DFT results

* U2AcCs3Se6 (C2/m): r2SCAN+rVV10 ⟨V_Bader⟩(Cs) 39.0 Å^3, ⟨V_Bader⟩(Ac) 26.2 Å^3, ⟨V_Bader⟩(U) 23.4 Å^3, ⟨V_Bader⟩(Se) 39.4 Å^3
* Al4NbSc (F-43m): DFT-r2SCAN ⟨V_Bader⟩(Sc) 11.6 Å^3, ⟨V_Bader⟩(Nb) 21.0 Å^3, ⟨V_Bader⟩(Al) 16.9 Å^3
* Ca2NiRh2 (Immm): DFT-r2SCAN ⟨V_Bader⟩(Ca) 13.9 Å^3, ⟨V_Bader⟩(Ni) 19.4 Å^3, ⟨V_Bader⟩(Rh) 24.9 Å^3
* GaIn3O6 (Ia-3): DFT-r2SCAN ⟨V_Bader⟩(In) 12.2 Å^3, ⟨V_Bader⟩(Ga) 7.6 Å^3, ⟨V_Bader⟩(O) 13.0 Å^3
* Ga2Au2MgBa (P-3m1): DFT-r2SCAN ⟨V_Bader⟩(Ba) 28.8 Å^3, ⟨V_Bader⟩(Mg) 6.1 Å^3, ⟨V_Bader⟩(Au) 30.7 Å^3, ⟨V_Bader⟩(Ga) 20.5 Å^3
* LaNi6Zn6 (Immm): DFT-r2SCAN ⟨V_Bader⟩(La) 19.3 Å^3, ⟨V_Bader⟩(Ni) 13.0 Å^3, ⟨V_Bader⟩(Zn) 13.1 Å^3
* Al7Fe5Zr (Imm2): DFT-r2SCAN ⟨V_Bader⟩(Zr) 15.2 Å^3, ⟨V_Bader⟩(Fe) 18.5 Å^3, ⟨V_Bader⟩(Al) 10.7 Å^3
* Mo3YLiO8 (P3m1): r2SCAN+U ⟨V_Bader⟩(Li) 2.7 Å^3, ⟨V_Bader⟩(Y) 13.2 Å^3, ⟨V_Bader⟩(Mo) 10.7 Å^3, ⟨V_Bader⟩(O) 14.0 Å^3